Calculated properties

Sc₃Zn₄Sn₂ (No. 189) was studied in GGA-PBEsol, where its density of states within about 0.4 eV of the Fermi level equals 0.450 states/eV per atom, its shear modulus (Hill average) equals 51.71 GPa, its Young's modulus (Hill average) equals 129.4 GPa, its elastic constant C11 equals 139.0 GPa, its elastic constant C12 equals 54.54 GPa and its elastic constant C13 equals 62.87 GPa.
A Sr substitutional on Ta (Sr_Ta) (site 3 of 3) in TaSe₂ (No. 187) (1 out of 16) was studied in rev-vdW-DF2 (remark: doubtful: it includes the strain energy of another functional's geometry), where its substitution energy equals 1.9 eV.
Ba₃Sr₄ (No. 139) was studied in GGA-PBEsol, where its volume equals 54 Å³ per atom.
Sc on a lattice site (Sc_Au) in fcc Au (1 out of 27) was studied in HSE, where its density of states within about 0.4 eV of the Fermi level equals 0.287 states/eV per atom.
NbCl₂BrI (No. 71) was studied in HISS, where its calculated widest gap near the Fermi level equals 2.388 eV and its calculated gap between filled and empty levels equals 2.388 eV.
The (10-10) surface of WRu5 (P-62m) (8.2 Å film) was studied in TM, where its calculated band gap equals 0.0 eV.
The (110) surface of Ti2CoGa (P4/mmm) (5.9 Å film) was studied in r2SCAN+rVV10, where its surface energy equals 2.0 J/m².
Within r2SCAN+D3(BJ), a neutral Se monovacancy (V_Se) (site 3 of 5) in Hf₂Zr₂SnSe₁₀ (No. 164) (45-atom supercell, referenced to the pure elements) is found to have a defect formation energy of 3.6 eV.
A (010)-oriented surface of CaAl₂O₄ (No. 11) (slab thickness = 5.7 Å) was studied in HSEsol, where its calculated band gap equals 5.2 eV.
C substituting for Zn in wurtzite ZnSe (P63mc) (1 in 18) was studied in MACE-MPA-0 (machine-learned potential), where its substitution energy equals 6.0 eV.
The (110) surface of Co3Ga2Al (P4/mmm) (6.0 Å film) was studied in GGA-PBEsol, where its work function equals 4.9 eV.
A Cd substitutional on Zn (Cd_Zn) in La₂PdZnO₆ (No. 148) (1 out of 4) was studied in r²SCAN, where its lattice constant a equals 5.721 Å, its lattice constant c equals 13.41 Å, its mean distance from the doped site to its 6 nearest neighbours equals 2.190 Å and its change in volume per atom equals 2.314 %.